## rhombohedral bismuth telluride (#166), Nb_Bi defect
HSE06 results
nearest-neighbour Nb–Te distance, charge state +2: 2.72 angstrom
off-centre displacement of the Nb atom at charge +2: 0.11 angstrom
nearest-neighbour Nb–Te distance, charge state +1: 2.81 angstrom
off-centre displacement of the Nb atom at charge +1: 0.19 angstrom
nearest-neighbour Nb–Te distance, charge state 0: 2.86 angstrom
off-centre displacement of the Nb atom at charge 0: 0.24 angstrom

## Ir(100) with adsorbed cyclo-CCH2CH2CHCHCHCH2CH
optB88-vdW//rev-vdW-DF2 results
remark: the same calculation in rev-vdW-DF2 missed its lab check
formation energy ΔEf with respect to gaseous CH4 and H2: 5.87 eV

## polar orthorhombic hafnium oxide (#29), C_O–Y_Hf center, lowest-energy configuration for each charge state
HSE06 results
remark: the supercell may bias an open shell's anisotropy; its two charges lie on unlike sites or axes; not checked against measurements
CTL (+1/0) referenced to the valence band edge, cell volume changed hydrostatically by -1.5%: 3.257 eV
CTL (+1/0) referenced to the valence band edge, cell volume changed hydrostatically by +1.5%: 3.296 eV
ε(+1/0) − E_VBM at +2% biaxial (001) strain: 3.057 eV
(+1/0) charge transition level above the VBM at +1% strain under uniaxial stress along [100]: 3.162 eV

## rutile titanium dioxide (#136), Mg_Ti–Mg_Ti center, charge -1, spin 1/2, about C1 symmetry, nucleus: Mg with 6 O at 1.98 to 2.25 Å, part of the defect, 2.96 Å from the atom with the most spin
PBEsol on HSE06 geometries results
remark: this charge is never the stable one; the isotropic part lacks core polarization
²⁵Mg Fermi contact term a_iso: -0.92 MHz
axial component b of the ²⁵Mg hyperfine tensor (A∥ = A_iso + 2b): -0.47 MHz

## IGZO (#10), N_O–V_In center, Ga and Zn ordered in rows, charge -1, spin 1/2, on the In site with 6 O at a mean 2.19 Å and the O site with 1 Ga and 3 In at a mean 2.15 Å, about C1 symmetry, nucleus: Ga with 4 O at 1.83 to 2.09 Å and 1 N at 2.00 Å, 2.0 Å from the atom with the most spin
r2SCAN on HSE06 geometries results
remark: this charge is never the stable one
CQ(⁶⁹Ga): -21.3 MHz
∫(ρ↑ − ρ↓) dV over the atom's Voronoi cell: -0.002 electrons

## polar orthorhombic ZrO2 (space group Pca2_1) with 6.25% of the cations replaced by V and 3.12% of the anions replaced by N, stress-free, one Zr30V2O62N2 SQS, monodomain, 1 = long axis, 3 = polarization direction with fluorite as the nonpolar reference
HSE06 results
remark: not checked against measurements
piezoelectric coefficient e31: -2.69 C m⁻²
piezoelectric coefficient e32: -1.94 C m⁻²
piezoelectric coefficient e15: -0.53 C m⁻²
piezoelectric coefficient e24: 0.65 C m⁻²

## alpha-Al2O3 (R-3c), F on O's site, charge -1, C1 symmetry
HSE06 at r2SCAN's lattice results
shortest F–Al bond length at the defect: 1.736 angstrom

## amorphous oxide with a metal composition of In:Ga:Zn = 5:1:3, O atom (bonded to 3 In and 1 Zn; 2.76 Å from the defect) at an O vacancy with one H 2.5 Å away (charge -1; as H on metal; the missing O was bonded to 3 In and 1 Zn; the metals nearest to the vacant site are In at 1.6 Å, In at 1.8 Å, Zn at 2.7 Å, In at 2.7 Å and In at 3.3 Å)
LAK on r2SCAN geometries results
remark: such values missed their lab check; a learned potential made the glass; metals trap two of the electrons, and in HSE06 such forms are almost never as stable as charge +1
NQCC C_Q for ¹⁷O: 2.38 MHz

## gas-phase reaction CrO2Cl2 + CH3CH(CH3)OH → CrO2(CH3CH(CH3)O)Cl + HCl
r2SCAN-D4//ωB97X-D3(BJ) results
remark: the same calculation in ωB97M-V missed its lab check on activation energies
enthalpy of the singlet transition state relative to the separated reactants at 298 K: 30.8 kJ/mol

## SiH3N(CH3)2 on Si-terminated NbSi2(10-12) with 6.5 Br atoms per nm² preadsorbed, surface cell area 1.53 nm²
RPBE//rev-vdW-DF2 results
remark: a rough estimate, and no saddle; the path's top lies elsewhere
energy for the molecule to squeeze through the adlayer, with the gas-phase molecule as zero: 1.74 eV

## bare Co(0001), N atom (in NH2; bonded to 2 H, and to 2 Co of the surface) of the adsorbed product of the step NH3 → NH2* + H* (NH3 dissociates at a bond to H), coverage 1.19 per nm²
r2SCAN ΔSCF on r2SCAN+rVV10 geometries results
remark: not checked against measurements; the product may have lower forms
work-function-corrected N 1s binding energy shift vs. N with 3 bonded H neighbours in NH3 vapour (Φ of the adsorbate-free surface added): -2.91 eV
initial-state N 1s binding energy shift (vs. N bound to 3 H in gaseous NH3, work function of the adsorbate-free surface added): 1.59 eV
final-state (FS) term of the N 1s CLS (ref. N bound to 3 H in NH3 gas, adsorbate-free surface WF added): -4.50 eV

## 2H-aluminum nitride, P_Al defect, overall spin moment 1 μB when the defect charge is +1, 0 μB when it is 0, metastable arrangement when it is +1
HSE06 + one-dimensional multiphonon theory results
remark: one charge is never the lowest (negative U); depends on where the coupling is taken; such values missed their lab check badly, and real capture can be far faster
direct multiphonon-emission cross section for valence-band hole capture at 300 K, q = 0: 3.7e-20 cm²
direct multiphonon-emission cross section for valence-band hole capture at 150 K, q = 0: 2.7e-20 cm²
direct multiphonon-emission cross section for valence-band hole capture at 450 K, q = 0: 8.7e-20 cm²
hole capture coefficient Cp at 300 K by direct multiphonon capture, initial charge state 0: 3.4e-13 cm³/s
apparent activation energy Eσ for hole capture at charge 0, from the cross-section near 300 K: 0.04 eV

## surface reaction SiH2Cl2_ad → SiHCl2_ad + H_ad on Si-terminated NiSi2(111) in the presence of 8.7 coadsorbed Cl per nm², surface cell area 1.15 nm²
rev-vdW-DF2 results
remark: this method missed its lab check on clean surfaces' barriers; the surface itself rearranges; it binds differently on the clean surface
change in transition-state energy from the clean surface, with both energies relative to the gas: 1.53 eV

## CCHCHCHCHC* → 2 CHCHC* on Si-terminated Mo5Si3(110)
RPBE//rev-vdW-DF2 results
remark: not checked against measurements
reaction energy E_rxn, non-interacting separate adsorbates: 0.68 eV

## the reaction HCOOH* → HCO* + OH* on Rh(100)
rev-vdW-DF2 results
length of the breaking C-O bond in the transition state: 1.61 angstrom
TS imaginary mode frequency with a frozen slab (absolute value): 41 cm-1
Bader charge on the adsorbate in the transition state (net): -0.51 e
zero-point energy correction to the forward activation energy: -0.05 eV

## Si-Si cleavage step in aqueous OH⁻ etching of the silicon beneath the native oxide (modeled with the Si(OSiH3)(SiH3)2-SiH3 cluster), 1 M etchant, 3 more waters treated explicitly, associative channel
LC-ωPBE-D3(BJ)/SMD//B3LYP-D4 results
remark: this method missed its lab check
ΔG_TS1 referenced to the separate reactants (Si–O bond making and H transfer, T = 25 °C): 35.6 kJ/mol
free energy of the Si–Si cleavage transition state TS2 at 25 °C relative to the reactants at infinite separation: 41.8 kJ/mol